Relaxed structures from a DFT study of cyclo[CH2CH2CHCHCH] adsorbed on Rh(100)

They can include metastable forms and reference structures, such as a clean host or a free molecule. Learned potentials proposed many of the starting structures, and made any amorphous part.

A slab (C5H7Rh80), relaxed in rev-vdW-DF2 with the first 48 atoms held:
92
Lattice="10.7803 0 0 0 10.7803 0 0 0 25" pbc="T T F"
Rh 0 0 6
Rh 2.695 0 6
Rh 5.39 0 6
Rh 8.085 0 6
Rh 0 2.695 6
Rh 2.695 2.695 6
Rh 5.39 2.695 6
Rh 8.085 2.695 6
Rh 0 5.39 6
Rh 2.695 5.39 6
Rh 5.39 5.39 6
Rh 8.085 5.39 6
Rh 0 8.085 6
Rh 2.695 8.085 6
Rh 5.39 8.085 6
Rh 8.085 8.085 6
Rh 1.347 1.347 7.906
Rh 4.043 1.347 7.906
Rh 6.738 1.347 7.906
Rh 9.433 1.347 7.906
Rh 1.347 4.043 7.906
Rh 4.043 4.043 7.906
Rh 6.738 4.043 7.906
Rh 9.433 4.043 7.906
Rh 1.347 6.738 7.906
Rh 4.043 6.738 7.906
Rh 6.738 6.738 7.906
Rh 9.433 6.738 7.906
Rh 1.347 9.433 7.906
Rh 4.043 9.433 7.906
Rh 6.738 9.433 7.906
Rh 9.433 9.433 7.906
Rh 0 0 9.811
Rh 2.695 0 9.811
Rh 5.39 0 9.811
Rh 8.085 0 9.811
Rh 0 2.695 9.811
Rh 2.695 2.695 9.811
Rh 5.39 2.695 9.811
Rh 8.085 2.695 9.811
Rh 0 5.39 9.811
Rh 2.695 5.39 9.811
Rh 5.39 5.39 9.811
Rh 8.085 5.39 9.811
Rh 0 8.085 9.811
Rh 2.695 8.085 9.811
Rh 5.39 8.085 9.811
Rh 8.085 8.085 9.811
Rh 1.339 1.34 11.743
Rh 4.041 1.346 11.727
Rh 9.433 1.349 11.736
Rh 6.739 1.351 11.726
Rh 1.347 4.043 11.729
Rh 4.047 4.042 11.724
Rh 6.737 4.044 11.727
Rh 9.435 4.044 11.733
Rh 1.339 6.745 11.744
Rh 4.041 6.737 11.727
Rh 6.745 6.737 11.729
Rh 9.442 6.744 11.743
Rh 4.04 9.431 11.732
Rh 6.738 9.433 11.725
Rh 1.345 9.426 11.755
Rh 9.436 9.433 11.754
Rh 5.396 -0.001 13.549
Rh 8.067 0.016 13.542
Rh 2.697 2.705 13.548
Rh 2.7 5.376 13.548
Rh 5.398 8.087 13.548
Rh 8.065 8.077 13.546
Rh 2.718 0.025 13.562
Rh 0 2.697 13.554
Rh 5.391 2.694 13.554
Rh 8.085 2.701 13.553
Rh 0.004 5.376 13.551
Rh 5.391 5.393 13.554
Rh 8.085 5.384 13.554
Rh 2.727 8.059 13.565
Rh 0.013 10.775 13.633
Rh 0.017 8.06 13.708
H 2.571 8.269 15.63
C 10.217 9.112 15.664
C 0.115 10.402 15.712
H 2.336 10.654 15.679
C 0.361 8.034 15.825
H 9.135 9.018 15.792
H 10.347 0.478 16.123
H 0.041 7.055 16.19
C 1.697 8.602 16.264
C 1.52 10.139 16.253
H 1.96 8.224 17.268
H 1.609 10.557 17.272

A slab (C5H7Rh80), relaxed in rev-vdW-DF2 with the first 48 atoms held:
92
Lattice="10.7803 0 0 0 10.7803 0 0 0 25" pbc="T T F"
Rh 0 0 6
Rh 2.695 0 6
Rh 5.39 0 6
Rh 8.085 0 6
Rh 0 2.695 6
Rh 2.695 2.695 6
Rh 5.39 2.695 6
Rh 8.085 2.695 6
Rh 0 5.39 6
Rh 2.695 5.39 6
Rh 5.39 5.39 6
Rh 8.085 5.39 6
Rh 0 8.085 6
Rh 2.695 8.085 6
Rh 5.39 8.085 6
Rh 8.085 8.085 6
Rh 1.347 1.347 7.906
Rh 4.043 1.347 7.906
Rh 6.738 1.347 7.906
Rh 9.433 1.347 7.906
Rh 1.347 4.043 7.906
Rh 4.043 4.043 7.906
Rh 6.738 4.043 7.906
Rh 9.433 4.043 7.906
Rh 1.347 6.738 7.906
Rh 4.043 6.738 7.906
Rh 6.738 6.738 7.906
Rh 9.433 6.738 7.906
Rh 1.347 9.433 7.906
Rh 4.043 9.433 7.906
Rh 6.738 9.433 7.906
Rh 9.433 9.433 7.906
Rh 0 0 9.811
Rh 2.695 0 9.811
Rh 5.39 0 9.811
Rh 8.085 0 9.811
Rh 0 2.695 9.811
Rh 2.695 2.695 9.811
Rh 5.39 2.695 9.811
Rh 8.085 2.695 9.811
Rh 0 5.39 9.811
Rh 2.695 5.39 9.811
Rh 5.39 5.39 9.811
Rh 8.085 5.39 9.811
Rh 0 8.085 9.811
Rh 2.695 8.085 9.811
Rh 5.39 8.085 9.811
Rh 8.085 8.085 9.811
Rh 1.347 1.348 11.724
Rh 6.737 1.347 11.727
Rh 9.429 1.349 11.726
Rh 4.044 1.354 11.729
Rh 6.736 4.045 11.733
Rh 9.432 4.043 11.736
Rh 4.036 4.051 11.742
Rh 4.034 6.728 11.745
Rh 6.737 6.737 11.729
Rh 9.441 6.729 11.744
Rh 1.349 9.431 11.732
Rh 4.043 9.431 11.726
Rh 6.738 9.437 11.724
Rh 9.434 9.431 11.727
Rh 1.347 4.047 11.755
Rh 1.353 6.737 11.755
Rh 0.001 0.007 13.549
Rh 2.693 0.009 13.548
Rh 2.704 2.675 13.545
Rh 10.765 2.677 13.542
Rh 5.404 8.09 13.548
Rh 8.075 8.087 13.548
Rh 5.388 0.001 13.554
Rh 8.086 0 13.554
Rh 5.396 2.695 13.555
Rh 8.08 2.695 13.553
Rh 0 5.408 13.637
Rh 5.403 5.393 13.552
Rh 8.082 5.391 13.554
Rh 2.722 8.117 13.565
Rh 10.755 8.111 13.563
Rh 2.719 5.408 13.701
H 2.536 7.951 15.636
C 1.603 4.84 15.662
C 0.335 5.55 15.722
H 0.145 7.777 15.665
H 1.672 3.755 15.782
C 2.708 5.734 15.816
H 10.244 5.026 16.133
H 3.674 5.383 16.188
C 0.635 6.95 16.249
C 2.177 7.083 16.263
H 0.216 7.064 17.264
H 2.559 7.328 17.27

A slab (C5H7Rh80), relaxed in rev-vdW-DF2 with the first 48 atoms held:
92
Lattice="10.7803 0 0 0 10.7803 0 0 0 25" pbc="T T F"
Rh 0 0 6
Rh 2.695 0 6
Rh 5.39 0 6
Rh 8.085 0 6
Rh 0 2.695 6
Rh 2.695 2.695 6
Rh 5.39 2.695 6
Rh 8.085 2.695 6
Rh 0 5.39 6
Rh 2.695 5.39 6
Rh 5.39 5.39 6
Rh 8.085 5.39 6
Rh 0 8.085 6
Rh 2.695 8.085 6
Rh 5.39 8.085 6
Rh 8.085 8.085 6
Rh 1.347 1.347 7.906
Rh 4.043 1.347 7.906
Rh 6.738 1.347 7.906
Rh 9.433 1.347 7.906
Rh 1.347 4.043 7.906
Rh 4.043 4.043 7.906
Rh 6.738 4.043 7.906
Rh 9.433 4.043 7.906
Rh 1.347 6.738 7.906
Rh 4.043 6.738 7.906
Rh 6.738 6.738 7.906
Rh 9.433 6.738 7.906
Rh 1.347 9.433 7.906
Rh 4.043 9.433 7.906
Rh 6.738 9.433 7.906
Rh 9.433 9.433 7.906
Rh 0 0 9.811
Rh 2.695 0 9.811
Rh 5.39 0 9.811
Rh 8.085 0 9.811
Rh 0 2.695 9.811
Rh 2.695 2.695 9.811
Rh 5.39 2.695 9.811
Rh 8.085 2.695 9.811
Rh 0 5.39 9.811
Rh 2.695 5.39 9.811
Rh 5.39 5.39 9.811
Rh 8.085 5.39 9.811
Rh 0 8.085 9.811
Rh 2.695 8.085 9.811
Rh 5.39 8.085 9.811
Rh 8.085 8.085 9.811
Rh 6.742 1.349 11.722
Rh 9.446 1.331 11.746
Rh 4.044 1.351 11.733
Rh 1.349 4.035 11.729
Rh 4.035 4.032 11.733
Rh 6.735 4.047 11.722
Rh 9.434 4.037 11.722
Rh 1.35 6.742 11.726
Rh 4.045 6.736 11.728
Rh 6.735 6.736 11.723
Rh 9.427 6.742 11.721
Rh 4.027 9.444 11.744
Rh 6.737 9.431 11.723
Rh 9.442 9.44 11.742
Rh 1.343 1.34 11.762
Rh 1.35 9.44 11.751
Rh 8.061 0 13.546
Rh 5.41 2.7 13.547
Rh 8.071 2.7 13.547
Rh 2.693 5.394 13.548
Rh 10.778 5.397 13.542
Rh 10.771 8.055 13.541
Rh 5.409 10.779 13.539
Rh 2.721 2.742 13.601
Rh 10.741 2.758 13.568
Rh 5.391 5.39 13.554
Rh 8.085 5.391 13.552
Rh 2.697 8.067 13.55
Rh 5.395 8.08 13.551
Rh 8.081 8.086 13.553
Rh 10.743 0.044 13.725
Rh 2.762 10.731 13.683
H 10.682 9.747 15.222
C 0.662 1.126 15.447
C 2.131 1.265 15.373
H 2.621 2.251 15.599
C 2.75 0.03 15.793
H 0.071 1.984 15.81
C 0.353 10.543 16.015
H 3.775 0.013 16.173
H 1.795 8.873 16.245
C 1.7 9.948 16.47
H 10.325 10.539 16.758
H 1.794 10.068 17.566

A slab (C5H7Rh80), relaxed in rev-vdW-DF2 with the first 48 atoms held:
92
Lattice="10.7803 0 0 0 10.7803 0 0 0 25" pbc="T T F"
Rh 0 0 6
Rh 2.695 0 6
Rh 5.39 0 6
Rh 8.085 0 6
Rh 0 2.695 6
Rh 2.695 2.695 6
Rh 5.39 2.695 6
Rh 8.085 2.695 6
Rh 0 5.39 6
Rh 2.695 5.39 6
Rh 5.39 5.39 6
Rh 8.085 5.39 6
Rh 0 8.085 6
Rh 2.695 8.085 6
Rh 5.39 8.085 6
Rh 8.085 8.085 6
Rh 1.347 1.347 7.906
Rh 4.043 1.347 7.906
Rh 6.738 1.347 7.906
Rh 9.433 1.347 7.906
Rh 1.347 4.043 7.906
Rh 4.043 4.043 7.906
Rh 6.738 4.043 7.906
Rh 9.433 4.043 7.906
Rh 1.347 6.738 7.906
Rh 4.043 6.738 7.906
Rh 6.738 6.738 7.906
Rh 9.433 6.738 7.906
Rh 1.347 9.433 7.906
Rh 4.043 9.433 7.906
Rh 6.738 9.433 7.906
Rh 9.433 9.433 7.906
Rh 0 0 9.811
Rh 2.695 0 9.811
Rh 5.39 0 9.811
Rh 8.085 0 9.811
Rh 0 2.695 9.811
Rh 2.695 2.695 9.811
Rh 5.39 2.695 9.811
Rh 8.085 2.695 9.811
Rh 0 5.39 9.811
Rh 2.695 5.39 9.811
Rh 5.39 5.39 9.811
Rh 8.085 5.39 9.811
Rh 0 8.085 9.811
Rh 2.695 8.085 9.811
Rh 5.39 8.085 9.811
Rh 8.085 8.085 9.811
Rh 6.743 1.344 11.727
Rh 9.434 1.347 11.729
Rh 1.346 1.35 11.731
Rh 4.041 1.351 11.731
Rh 1.352 4.048 11.744
Rh 4.036 4.043 11.736
Rh 6.738 4.043 11.729
Rh 9.44 4.041 11.73
Rh 1.345 6.734 11.738
Rh 4.046 6.736 11.728
Rh 6.729 6.737 11.747
Rh 9.428 6.738 11.733
Rh 1.344 9.436 11.736
Rh 4.044 9.439 11.736
Rh 6.736 9.427 11.745
Rh 9.432 9.433 11.732
Rh 2.69 0.016 13.55
Rh 5.394 2.675 13.543
Rh 8.102 5.386 13.549
Rh 0 0 13.556
Rh 5.393 0.008 13.551
Rh 8.088 -0.001 13.556
Rh 0.004 2.696 13.557
Rh 2.697 2.696 13.559
Rh 8.086 2.696 13.555
Rh 0 5.388 13.557
Rh 5.415 5.365 13.572
Rh 2.713 8.07 13.569
Rh 5.367 8.091 13.64
Rh 8.086 8.085 13.562
Rh 10.766 8.087 13.551
Rh 2.731 5.414 13.653
H 5.148 4.899 15.403
C 3.273 7.546 15.544
C 3.198 6.072 15.639
C 4.685 7.962 15.672
H 2.476 8.152 16.006
H 4.855 8.985 16.033
C 4.564 5.584 16.123
H 2.319 5.658 16.153
H 6.457 6.738 16.248
C 5.382 6.847 16.453
H 4.461 4.886 16.97
H 5.276 7.082 17.532

A slab (C5H7Rh80), relaxed in rev-vdW-DF2 with the first 48 atoms held:
92
Lattice="10.7803 0 0 0 10.7803 0 0 0 25" pbc="T T F"
Rh 0 0 6
Rh 2.695 0 6
Rh 5.39 0 6
Rh 8.085 0 6
Rh 0 2.695 6
Rh 2.695 2.695 6
Rh 5.39 2.695 6
Rh 8.085 2.695 6
Rh 0 5.39 6
Rh 2.695 5.39 6
Rh 5.39 5.39 6
Rh 8.085 5.39 6
Rh 0 8.085 6
Rh 2.695 8.085 6
Rh 5.39 8.085 6
Rh 8.085 8.085 6
Rh 1.347 1.347 7.906
Rh 4.043 1.347 7.906
Rh 6.738 1.347 7.906
Rh 9.433 1.347 7.906
Rh 1.347 4.043 7.906
Rh 4.043 4.043 7.906
Rh 6.738 4.043 7.906
Rh 9.433 4.043 7.906
Rh 1.347 6.738 7.906
Rh 4.043 6.738 7.906
Rh 6.738 6.738 7.906
Rh 9.433 6.738 7.906
Rh 1.347 9.433 7.906
Rh 4.043 9.433 7.906
Rh 6.738 9.433 7.906
Rh 9.433 9.433 7.906
Rh 0 0 9.811
Rh 2.695 0 9.811
Rh 5.39 0 9.811
Rh 8.085 0 9.811
Rh 0 2.695 9.811
Rh 2.695 2.695 9.811
Rh 5.39 2.695 9.811
Rh 8.085 2.695 9.811
Rh 0 5.39 9.811
Rh 2.695 5.39 9.811
Rh 5.39 5.39 9.811
Rh 8.085 5.39 9.811
Rh 0 8.085 9.811
Rh 2.695 8.085 9.811
Rh 5.39 8.085 9.811
Rh 8.085 8.085 9.811
Rh 6.73 1.346 11.729
Rh 9.437 1.345 11.726
Rh 1.355 4.033 11.742
Rh 4.026 4.03 11.746
Rh 6.732 4.041 11.722
Rh 9.437 4.048 11.721
Rh 1.345 6.739 11.723
Rh 4.043 6.733 11.722
Rh 6.742 6.74 11.722
Rh 9.431 6.74 11.723
Rh 1.359 9.448 11.744
Rh 4.046 9.431 11.733
Rh 6.727 9.44 11.733
Rh 9.431 9.43 11.728
Rh 1.355 1.345 11.751
Rh 4.035 1.352 11.762
Rh 8.089 0.002 13.548
Rh 8.092 2.698 13.542
Rh 10.75 2.704 13.542
Rh 2.695 5.414 13.546
Rh 5.395 5.404 13.547
Rh 2.694 8.067 13.539
Rh 5.395 8.066 13.547
Rh 5.453 2.734 13.569
Rh 0.001 5.395 13.553
Rh 8.086 5.39 13.552
Rh 8.085 8.085 13.554
Rh 10.776 8.08 13.551
Rh 5.437 10.754 13.601
Rh 10.762 10.779 13.551
Rh 2.739 2.732 13.724
Rh 2.646 10.714 13.684
H 1.661 2.796 15.219
C 3.959 0.565 15.375
C 3.821 2.034 15.448
H 4.944 0.074 15.601
H 4.679 2.625 15.814
C 2.723 10.728 15.793
C 2.457 2.344 16.013
H 0.785 0.904 16.235
H 2.704 9.703 16.175
C 1.859 0.998 16.466
H 2.452 3.152 16.755
H 1.972 0.905 17.563
